DFT results

Compound, System, Method, Remark, ΔE_B(O 1s) with respect to the pristine-film O average [eV]
amorphous InGaZnO4 with a low mass density of 5.24 g cm⁻³, "O atom (of a hydroxyl; neighbours Zn at 2.08 Å (which has 4 O), In at 2.21 Å (6 O), In at 2.47 Å (6 O); H at 0.976 Å; 0.98 Å from the defect) at an O vacancy holding two H (charge +2; as one H on metal and a hydroxyl; the missing O was bonded to 1 In, 1 Ga and 1 Zn; nearest metals Ga at 1.6 Å, Zn at 2.0 Å, Zn at 3.0 Å, In at 3.0 Å and In at 3.6 Å)", HSE06 ΔSCF on r2SCAN geometries, "a learned potential made the glass; without the cell's charged background, about 0.2 eV higher per unit of positive charge", 1.93